formula  space group  case  functional  remark  orientationally averaged effective hole mass (harmonic average) [m_0]
LaAs3O9  C2221  on the lattice of LaP3O9  r2SCAN  doubtful  2.920
monoclinic Ba2LaAg5Se6  C2/m  -  PBEsol  -  0.464